compound; case; method; Wiberg bond index of the Al–O bond to the leaving group; IAO partial charge of the central Al [e]; charge of the departing O atom in the intrinsic atomic orbital basis [e]
intermediate IM2 in the Al-O bond-breaking reaction of HF2⁻(aq) with the Al2O3 model cluster AlCl2(H2O)-OAl(OH)2(H2O); "3 further explicit waters, etchant at 1 mol/L, a path on which the metal first binds the new group; at this point: with the bond whole and a new group other than water on the metal"; ωB97M-V/SMD//B3LYP-D4; 0.35; 1.24; -0.89